Calculated properties

Calculations on monoclinic Rh2Sn4Sr3 (C2/m, #12) with r²SCAN yield a volume of 27.3 Å³/atom.

Calculations on monoclinic BrFTeTl4 (P21/m, #11) with r²SCAN+rVV10 yield a volume of 30.8 Å³/atom.

Calculations on monoclinic Cs2KSb2 (C2/c, #15) with r²SCAN+rVV10 yield a volume of 47.7 Å³/atom.

With r²SCAN, we obtain for orthorhombic BaGe2Pd (Cmcm, #63) a volume of 23.6 Å³/atom.

With r²SCAN, we obtain for triclinic Ag3CuPd2 (P-1, #2) a volume of 15.5 Å³/atom.

With r²SCAN, we obtain for hexagonal As4LaRh6 (P-6m2, #187) a volume of 15.9 Å³/atom.

Calculations on orthorhombic Au2MgSr2Zn (Ibam, #72) with r²SCAN yield a volume of 25.6 Å³/atom.

With r²SCAN, we obtain for tetragonal BTa4Zn (P4/mcc, #124) a volume of 15.0 Å³/atom.